With HSE06, we obtain for Br_C in β-CSi a charge-state transition level (+2/+3) referenced to the VBM of 1.39 eV, a charge-state transition level (+2/+3) under the CBM of 0.84 eV, a charge-state transition level (+1/+2) referenced to the VBM of 1.72 eV and a charge-state transition level (+1/+2) under the CBM of 0.51 eV. Calculations on an In atom (with a share of the trapped electrons; neighbours O at 2.26, 2.41, 2.52 and 2.54 Å; nearest metal In at 3.18 Å; 2.66 Å from the defect) at interstitial H (charge -1; as a hydroxyl; nearest metals Zn at 2.6 Å, In at 2.7 Å, In at 2.7 Å, In at 2.7 Å and In at 2.9 Å) in a-InGaZnO4 (cooling rate 270 K/ps) with r2SCAN ΔSCF (remark: not checked against measurements; a learned potential made the glass; it may ionize in a larger cell; metals trap two of the electrons, and in HSE06 such forms are almost never as stable as charge +1; without the cell's charged background, about 0.2 eV higher per unit of positive charge) yield an In 3d core-level binding energy shift relative to the In average in the defect-free film of -0.85 eV. With HSE06, we obtain for interstitial C in YAG (Y3Al5O12) [Ia-3d] (with the pure elements as reservoirs) (remark: a lower state may be missing; not checked against measurements) an energy of defect formation with the Fermi level at the gap centre of 5.98 eV, a ground-state defect charge for EF − EV = Eg/2 of 2 e, an E_f(q = +4, EF = E_VBM) of -5.99 eV, an E_f(q = +2, EF = E_VBM) of -0.31 eV, an E_f(q = +1, EF = E_VBM) of 3.23 eV and an E_f(q = 0, EF = E_VBM) of 7.26 eV. Calculations on a C-centred dangling bond with Si₃ back-bonds near the nitrogen-incorporated SiO2/4H-SiC polar-face interfaces (0.9 Å into the 4H-SiC from interface 2, the C face, (000-1), of 4H-SiC against nitrided SiO2, total charge 0, reaction: C• + H2 → C-H + H) with HISS (remark: one path at one site in one model; the same calculation in HSE06 missed its lab check) yield an activation barrier in the forward direction of 0.26 eV, a reverse barrier of 0.20 eV and a reaction energy of 0.06 eV.